Calculated properties

Calculations on Ba₂AlGa₃O₈ (P3) with SOGGA11 (remark: doubtful: this method may have relaxed the cell to another structure than the given one) yield a mean atomic volume of 17.5 Å3/atom. Calculations on HfZr₇N₈O₄ (Imm2) with PBEsol (remark: doubtful: it relaxed to a cell whose proportions differ from the given one's by over 8%) yield a mean atomic volume of 17.5 Å3/atom. Calculations on Zr2TiSi2 (P4/mbm) with PET-OMAD-S (machine-learned potential) yield a mean atomic volume of 17.2 Å3/atom. Calculations on ZrTi₂MoGe₈ (C222) with PET-OMAD-S (machine-learned potential) yield a mean atomic volume of 15.8 Å3/atom. Calculations on Pb₆SeS₃Te₂ (C2) with r2SCAN yield a mean atomic volume of 29.9 Å3/atom. Calculations on Cr₂MoAu₁₂ (I4/m) with PET-OMat-S (machine-learned potential) yield a mean atomic volume of 17.3 Å3/atom. Calculations on chalcopyrite BeGeN₂ with HSE06 yield a mean atomic volume of 9.1 Å3/atom. Calculations on Mn₁₀FeNiCo₈ (I4/mmm) with MEAM (force field) yield a mean atomic volume of 11.5 Å3/atom. With SevenNet-0 (machine-learned potential), we obtain for TaCo₂Al₅ (P2/m) a mean atomic volume of 14.1 Å3/atom. With r2SCAN+rVV10, we obtain for Ge₃Te₄ (R3̄m) a mean atomic volume of 27.4 Å3/atom. Calculations on YLu₃Cu₄C₄ (I4̄2m) with r2SCAN yield a mean atomic volume of 15.0 Å3/atom. With r2SCAN+D3(BJ), we obtain for TiSnPt₂Se₈ (Cm) a mean atomic volume of 23.3 Å3/atom.